Simulation summary

[hybrid DFT (HSE06)] m-hafnium oxide, (001) surface, 5.3 Å thin film (remark: doubtful: a label or description may not fit the structure that was computed): computed band gap = 5.9 eV [measured: bulk HfO2 (monoclinic, P21/c): band gap = 5.7 eV]
[DFT-LDA] tetragonal Ti3CN2 [I4/mmm], (001) surface, 12.7 Å thin film: work function = 3.4 eV
[DFT (PBEsol)] titanium carbide (TiC), slab model of the (001) surface, thickness ~13 Å, Zr replacing the outermost Ti atoms: work function = 3.7 eV
[PET-MAD-S 1.6+D3(BJ) (machine-learned potential)] cubic ordered CdTe0.25Se0.75 [P-43m]: energy of mixing from CdTe and CdSe in the F-43m structure = 10.94 meV/atom
[DFT (PBEsol)] Zr2CN [R-3m], Nb substituting for Zr, 1 in 14: density of states within about 0.4 eV of the Fermi level = 0.261 states/eV per atom
[GFN1-xTB (tight binding)] trigonal TaSi5C6 [P3m1], substitutional phosphorus on the carbon site (PC) (site 1 of 6), 4.17% P-doped (remark: doubtful: the average over energy may be far from the value at the Fermi level itself, and can even change the other way): density of states within about 0.4 eV of the Fermi level = 0.223 states/eV per atom
[DFT (PBE)] orthorhombic PtNiGeSi [Pmc21], (010) surface, 6.0 Å thin film: surface energy = 1.6 J/m²
[DFT (PBE)] rhombohedral ordered Mg0.25Zn0.75O [R-3m], (11-20) surface, 6.1 Å thin film: surface energy = 1.4 J/m²